DFT-r2SCAN run on amorphous gallium-zinc oxide (1:1 Ga:Zn), Ga atom (neighbours O at 1.77, 1.82 and 1.88 Å; H at 1.60 Å; nearest metal Zn at 2.93 Å; 1.59 Å from the defect) at an O vacancy holding one H (charge +1; as H on metal; the missing O was bonded to 2 Ga and 1 Zn; nearest metals Ga at 1.6 Å, Ga at 2.0 Å, Zn at 2.5 Å, Zn at 3.1 Å and Zn at 3.3 Å) (remark: not checked against measurements; a learned potential made the glass; without the cell's charged background, about 0.2 eV higher per unit of positive charge; with the core hole its sign may differ) finished: initial-state ΔBE(Ga 1s) vs. the Ga mean in the defect-free film = 0.42 eV, defect-induced initial-state shift in the Ga 1s binding energy of the same atom = 0.90 eV
DFT-r2SCAN run on a-In–Ga–Zn–O with cation ratio In:Ga:Zn = 1:3:6, Ga atom (bonded to 4 O; 3.96 Å from the defect) at an O vacancy holding one H (charge -1; as H on metal; the missing O was bonded to 1 Ga and 3 Zn; nearest metals Zn at 1.9 Å, Zn at 2.0 Å, Ga at 2.1 Å, Zn at 2.7 Å and Ga at 2.8 Å) (remark: not checked against measurements; a learned potential made the glass; metals trap two of the electrons, and in HSE06 such forms are almost never as stable as charge +1; without the cell's charged background, about 0.2 eV higher per unit of positive charge; with the core hole its sign may differ) finished: initial-state ΔBE(Ga 1s) vs. the Ga mean in the defect-free film = -0.02 eV, defect-induced initial-state shift in the Ga 1s binding energy of the same atom = -0.03 eV
DFT-r2SCAN run on amorphous gallium-zinc oxide (5:1 Ga:Zn), Ga atom (neighbours O at 1.83, 1.83, 1.84 and 1.85 Å; nearest metal Ga at 3.03 Å; 2.19 Å from the defect) at an O vacancy (charge +2; the missing O was bonded to 3 Ga; nearest metals Ga at 2.0 Å, Ga at 2.2 Å, Ga at 2.2 Å, Ga at 3.1 Å and Ga at 3.6 Å) (remark: not checked against measurements; a learned potential made the glass; without the cell's charged background, about 0.2 eV higher per unit of positive charge; with the core hole its sign may differ) finished: initial-state ΔBE(Ga 1s) vs. the Ga mean in the defect-free film = 0.55 eV, defect-induced initial-state shift in the Ga 1s binding energy of the same atom = 0.81 eV
DFT-r2SCAN run on a-In–Ga–Zn–O with cation ratio In:Ga:Zn = 4:2:3, Ga atom (neighbours O at 1.91, 1.93, 1.98, 2.00 and 2.13 Å; H at 1.73 Å; nearest metal Ga at 2.72 Å; 1.73 Å from the defect) at an O vacancy with one H 2.8 Å away (charge -1; as H on metal; the missing O was bonded to 3 In; the metals nearest to the vacant site are In at 1.9 Å, In at 2.0 Å, In at 2.5 Å, In at 3.1 Å and In at 3.2 Å) (remark: not checked against measurements; a learned potential made the glass; metals trap two of the electrons, and in HSE06 such forms are almost never as stable as charge +1; without the cell's charged background, about 0.2 eV higher per unit of positive charge; with the core hole its sign may differ) finished: initial-state ΔBE(Ga 1s) vs. the Ga mean in the defect-free film = -0.30 eV, defect-induced initial-state shift in the Ga 1s binding energy of the same atom = -0.25 eV
DFT-r2SCAN run on amorphous In-Ga oxide (In:Ga = 1:1), Ga atom (bonded to 4 O; 3.25 Å from the defect) at interstitial H (charge -1; as H on metal; nearest metals Ga at 1.6 Å, In at 2.0 Å, Ga at 2.7 Å, In at 2.7 Å and Ga at 3.3 Å) (remark: not checked against measurements; a learned potential made the glass; usually not the lowest form at this charge; without the cell's charged background, about 0.2 eV higher per unit of positive charge; with the core hole its sign may differ) finished: initial-state ΔBE(Ga 1s) vs. the Ga mean in the defect-free film = -0.35 eV, defect-induced initial-state shift in the Ga 1s binding energy of the same atom = -0.06 eV
DFT-r2SCAN run on amorphous indium-gallium oxide (1:5 In:Ga), Ga atom (bonded to 4 O; to 5 O without the defect; 3.94 Å from the defect) at interstitial H (charge -1; as a hydroxyl; nearest metals Ga at 2.6 Å, In at 2.7 Å, Ga at 2.8 Å, Ga at 2.9 Å and Ga at 3.2 Å) (remark: not checked against measurements; a learned potential made the glass; metals trap two of the electrons, and in HSE06 such forms are almost never as stable as charge +1; includes a lasting rearrangement of the glass; without the cell's charged background, about 0.2 eV higher per unit of positive charge; with the core hole its sign may differ) finished: initial-state ΔBE(Ga 1s) vs. the Ga mean in the defect-free film = 0.56 eV, defect-induced initial-state shift in the Ga 1s binding energy of the same atom = 0.40 eV
DFT-r2SCAN run on amorphous indium-gallium oxide (1:2 In:Ga), Ga atom (bonded to 4 O; to 6 O without the defect; 2.24 Å from the defect) at an O vacancy (charge +2; the missing O was bonded to 2 In and 1 Ga; nearest metals In at 2.1 Å, Ga at 2.2 Å, In at 2.5 Å, In at 2.9 Å and In at 3.1 Å) (remark: not checked against measurements; a learned potential made the glass; includes a lasting rearrangement of the glass; without the cell's charged background, about 0.2 eV higher per unit of positive charge; with the core hole its sign may differ) finished: initial-state ΔBE(Ga 1s) vs. the Ga mean in the defect-free film = 0.21 eV, defect-induced initial-state shift in the Ga 1s binding energy of the same atom = 0.49 eV
DFT-r2SCAN run on a-In–Ga–Zn–O with cation ratio In:Ga:Zn = 1:3:2, Ga atom (bonded to 5 O; to 6 O without the defect; 2.22 Å from the defect) at an O vacancy with one H 3.9 Å away (charge -1; as H on metal; the missing O was bonded to 2 Ga and 1 Zn; the metals nearest to the vacant site are Zn at 1.2 Å, Ga at 1.8 Å, Ga at 2.2 Å, Zn at 3.1 Å and Zn at 3.6 Å) (remark: not checked against measurements; a learned potential made the glass; metals trap two of the electrons, and in HSE06 such forms are almost never as stable as charge +1; includes a lasting rearrangement of the glass; without the cell's charged background, about 0.2 eV higher per unit of positive charge; with the core hole its sign may differ) finished: initial-state ΔBE(Ga 1s) vs. the Ga mean in the defect-free film = -0.02 eV, defect-induced initial-state shift in the Ga 1s binding energy of the same atom = -0.06 eV
DFT-r2SCAN run on a-In–Ga–Zn–O with cation ratio In:Ga:Zn = 3:1:1, Ga atom (bonded to 5 O; to 4 O without the defect; 2.40 Å from the defect) at interstitial H (charge -1; as a hydroxyl; nearest metals Ga at 2.4 Å, Ga at 2.4 Å, In at 3.0 Å, In at 3.0 Å and Zn at 3.3 Å) (remark: not checked against measurements; a learned potential made the glass; metals trap two of the electrons, and in HSE06 such forms are almost never as stable as charge +1; includes a lasting rearrangement of the glass; without the cell's charged background, about 0.2 eV higher per unit of positive charge; with the core hole its sign may differ) finished: initial-state ΔBE(Ga 1s) vs. the Ga mean in the defect-free film = 0.15 eV, defect-induced initial-state shift in the Ga 1s binding energy of the same atom = -0.02 eV
DFT-r2SCAN run on a-In–Ga–Zn–O with cation ratio In:Ga:Zn = 1:4:1, Ga atom (bonded to 5 O; 2.72 Å from the defect) at interstitial H (charge -1; as H on metal; nearest metals In at 1.8 Å, Ga at 2.2 Å, Ga at 2.5 Å, Ga at 2.7 Å and In at 2.8 Å) (remark: not checked against measurements; a learned potential made the glass; usually not the lowest form at this charge; includes a lasting rearrangement of the glass; without the cell's charged background, about 0.2 eV higher per unit of positive charge; with the core hole its sign may differ) finished: initial-state ΔBE(Ga 1s) vs. the Ga mean in the defect-free film = 0.33 eV, defect-induced initial-state shift in the Ga 1s binding energy of the same atom = 0.15 eV
DFT-r2SCAN run on amorphous gallium-zinc oxide (2:1 Ga:Zn), Ga atom (neighbours O at 1.80, 1.85, 1.88 and 1.93 Å; nearest metal Ga at 2.76 Å; 2.39 Å from the defect) at an O vacancy (charge +2; the missing O was bonded to 2 Ga and 1 Zn; nearest metals Ga at 2.0 Å, Ga at 2.4 Å, Zn at 2.9 Å, Ga at 3.0 Å and Zn at 3.7 Å) (remark: not checked against measurements; a learned potential made the glass; includes a lasting rearrangement of the glass; without the cell's charged background, about 0.2 eV higher per unit of positive charge; with the core hole its sign may differ) finished: initial-state ΔBE(Ga 1s) vs. the Ga mean in the defect-free film = 0.66 eV, defect-induced initial-state shift in the Ga 1s binding energy of the same atom = 0.63 eV
DFT-r2SCAN run on amorphous In-Ga-Zn oxide (In:Ga:Zn = 3:1:2), Ga atom (bonded to 4 O; 3.42 Å from the defect) at an O vacancy with one H 2.1 Å away (charge -1; as H on metal; the missing O was bonded to 3 In; the metals nearest to the vacant site are In at 1.8 Å, In at 2.1 Å, In at 2.5 Å, In at 3.7 Å and In at 3.7 Å) (remark: not checked against measurements; a learned potential made the glass; the structure isn't a minimum in HSE06; it may ionize in a larger cell; metals trap two of the electrons, and in HSE06 such forms are almost never as stable as charge +1; without the cell's charged background, about 0.2 eV higher per unit of positive charge; with the core hole its sign may differ) finished: initial-state ΔBE(Ga 1s) vs. the Ga mean in the defect-free film = 0.10 eV, defect-induced initial-state shift in the Ga 1s binding energy of the same atom = 0.15 eV
DFT-r2SCAN run on a-In–Ga–Zn–O with cation ratio In:Ga:Zn = 2:3:1, Ga atom (bonded to 4 O; 3.64 Å from the defect) at interstitial H (charge +1; as a hydroxyl; nearest metals Ga at 2.5 Å, Ga at 2.6 Å, Ga at 2.6 Å, Zn at 2.7 Å and In at 2.8 Å) (remark: not checked against measurements; a learned potential made the glass; without the cell's charged background, about 0.2 eV higher per unit of positive charge; with the core hole its sign may differ) finished: initial-state ΔBE(Ga 1s) vs. the Ga mean in the defect-free film = -0.18 eV, defect-induced initial-state shift in the Ga 1s binding energy of the same atom = -0.01 eV
DFT-r2SCAN run on a-In–Ga–Zn–O with cation ratio In:Ga:Zn = 3:2:1, Ga atom (bonded to 4 O; 3.59 Å from the defect) at interstitial H (charge +1; as a hydroxyl; nearest metals Ga at 2.5 Å, In at 2.6 Å, In at 2.8 Å, In at 3.1 Å and In at 3.3 Å) (remark: not checked against measurements; a learned potential made the glass; without the cell's charged background, about 0.2 eV higher per unit of positive charge; with the core hole its sign may differ) finished: initial-state ΔBE(Ga 1s) vs. the Ga mean in the defect-free film = -0.10 eV, defect-induced initial-state shift in the Ga 1s binding energy of the same atom = 0.03 eV
DFT-r2SCAN run on amorphous In-Ga oxide (In:Ga = 2:1), Ga atom (bonded to 4 O; to 5 O without the defect; 3.24 Å from the defect) at two interstitial H from a split H2 (charge 0; as one H on metal and a hydroxyl; the metals nearest to either H are In at 1.7 Å, Ga at 2.5 Å, In at 2.7 Å, In at 2.8 Å and In at 3.0 Å) (remark: not checked against measurements; a learned potential made the glass; with the core hole its sign may differ) finished: initial-state ΔBE(Ga 1s) vs. the Ga mean in the defect-free film = 0.03 eV, defect-induced initial-state shift in the Ga 1s binding energy of the same atom = 0.04 eV
DFT-r2SCAN run on amorphous In-Ga oxide (In:Ga = 3:1), Ga atom (bonded to 4 O; to 5 O without the defect; 2.35 Å from the defect) at an O vacancy (charge 0; the missing O was bonded to 2 In and 2 Ga; nearest metals Ga at 1.7 Å, In at 2.3 Å, Ga at 2.4 Å, In at 2.5 Å and Ga at 3.5 Å) (remark: not checked against measurements; a learned potential made the glass; the structure isn't a minimum in HSE06; it may ionize in a larger cell; with the core hole its sign may differ) finished: initial-state ΔBE(Ga 1s) vs. the Ga mean in the defect-free film = 0.51 eV, defect-induced initial-state shift in the Ga 1s binding energy of the same atom = 0.25 eV